Simulation summary

1. Ca₂IrPd₃Si₄ (space group P4̄m2, #115), iridium-193 Mössbauer spectra: r²SCAN isomer shift against Ir metal (Ir) 0.16 mm/s
2. MgIr₂Zn₆ (space group R3̄m, #166), iridium-193 Mössbauer spectra: r²SCAN isomer shift against Ir metal (Ir) -1.08 mm/s
3. Zr2NiIr (space group Amm2), 193Ir Mössbauer spectrum: r²SCAN isomer shift against Ir metal (Ir) 2.34 mm/s
4. Fe₂Co₅Ir (space group I4/mmm, #139), iridium-193 Mössbauer spectra: r²SCAN isomer shift against Ir metal (Ir) 0.67 mm/s
5. LaIrI (space group P3̄m1, #164), iridium-193 Mössbauer spectra: r²SCAN+rVV10 isomer shift against Ir metal (Ir) 2.25 mm/s
6. NiRh4Ir2Pt2 (space group C2/m), 193Ir Mössbauer spectrum: r²SCAN isomer shift against Ir metal (Ir) 0.35 mm/s
7. Hf₅Fe₄Ir (space group P4/mmm, #123), iridium-193 Mössbauer spectra: r²SCAN isomer shift against Ir metal (Ir) 1.28 mm/s
8. Y2FeIrAl4 (space group Amm2), 193Ir Mössbauer spectrum: r²SCAN isomer shift against Ir metal (Ir) 1.13 mm/s